First-principles data

* Li2CeO3 (Cmmm): r²SCAN + SOC valence spin splitting 0.00 meV, valence spin splitting coefficient α 0.00 eV Å, conduction spin splitting 0.00 meV, conduction spin splitting coefficient α 0.00 eV Å
* Bi2In4S9 (P21/m): r²SCAN + SOC valence spin splitting 0.00 meV, valence spin splitting coefficient α 0.00 eV Å, conduction spin splitting 0.00 meV, conduction spin splitting coefficient α 0.00 eV Å
* C16H19BrO3S (P-1): r²SCAN + SOC valence spin splitting 0.00 meV, valence spin splitting coefficient α 0.00 eV Å, conduction spin splitting 0.00 meV, conduction spin splitting coefficient α 0.00 eV Å
* C12H8N2O4S2 (C2/c): r²SCAN + SOC valence spin splitting 0.00 meV, valence spin splitting coefficient α 0.00 eV Å, conduction spin splitting 0.00 meV, conduction spin splitting coefficient α 0.00 eV Å